When a Cl atom (bonded to Mo; one of 2 alike) of intact adsorbed MoO2Cl2 on monoclinic HfO2(-111) fluorinated to 18.3 F atoms/nm² (coverage 0.76 per nm²) is calculated with r²SCAN ΔSCF on r²SCAN+rVV10 geometries (remark: not checked against measurements; the surface is metastable, as it has a lower form; a bond of the surface opens), the Cl 2p3/2 XPS chemical shift referenced to the Cl atom bonded to Mo in the free MoO2Cl2 molecule is -0.44 eV, the initial-state contribution to the Cl 2p3/2 core-level shift relative to Cl bonded to Mo in gas-phase MoO2Cl2 is 0.79 eV and the Cl 2p3/2 final-state shift (screening part only) vs. Mo-bonded Cl in MoO2Cl2(g) is -1.23 eV.